* O-site vacancy in an amorphous InGaZnO4 model cooled at 3 K/ps, Δμ = 0 relative to ½O2, EF = CBM, sample 3 with 168 atoms: HISS (remark: a learned potential made the glass; not checked against measurements) E_form,min + E_mig (long-range), charge +2 4.58 eV
* O-site vacancy in amorphous quaternary In–Ga–Zn–O, In:Ga:Zn = 1:2:1, Δμ = 0 relative to ½O2, EF = CBM, sample 4 with 171 atoms: DD-PBE0 (remark: a learned potential made the glass; not checked against measurements; corrected for the glass's own relaxation) E_form,min + E_mig (long-range), charge +2 4.86 eV